Calculated properties

Q: What does r2SCAN give for LuSnO (space group P4/nmm, tetragonal)?
A: The mass per unit volume is 8.94 g/cm³, the energy relative to the most stable decomposition products is 14 meV/atom, the atomization energy per atom is 5.78 eV/atom and the DOS at E_F is 0.19 per eV per atom.

Task: estimate the r2SCAN result for BaHfN₂ (space group P4/nmm, tetragonal).
Answer: mass per unit volume 7.97 g/cm³, energy relative to the most stable decomposition products -115 meV/atom and atomization energy per atom 6.07 eV/atom